DFT results

PET-OMAD-S (machine-learned potential) gives a (112̄0) slab of trigonal Sn₂InTe₃ (P3̄m1, No. 164) (8.8-Å-thick slab) a surface energy of 0.32 J/m².
DFT-HSE06 predicts that a (110) slab of orthorhombic ordered InTe₀.₅S₀.₅ (Pmn2₁, No. 31) (6.3-Å-thick slab) (remark: doubtful: it includes the strain energy of another functional's geometry) has a surface energy of 0.08 J/m².
DFT (LDA) predicts that a (100) slab of tetragonal ordered Cd₀.₂Hg₀.₄Zn₀.₄Se (I4̄m2, No. 119) (4.2-Å-thick slab) (remark: doubtful: it includes the strain energy of another functional's geometry) has a surface energy of 0.33 J/m².
DFT-PBEsol gives the (001) surface of ScPdAg (Cmcm) (10.7 Å film) a surface energy of 1.51 J/m².
DFT-PBEsol gives a (112̄0) slab of trigonal SnSrTeO₆ (P312, No. 149) (8.0-Å-thick slab) a surface energy of 1.27 J/m².
DFT-r2SCAN predicts that a (001) slab of beta-OsP₄ (18.7-Å-thick slab) has a surface energy of 1.76 J/m².
r2SCAN+D3(BJ)-ATM predicts that a (001) slab of monoclinic AuKS₃ (C2/c, No. 15) (3.4-Å-thick slab) has a surface energy of 0.20 J/m².
DFT-HSE06 predicts that a (010) slab of monoclinic TiMn₂S₄ (C2/m, No. 12) (4.9-Å-thick slab) (remark: doubtful: it includes the strain energy of another functional's geometry) has a surface energy of 0.75 J/m².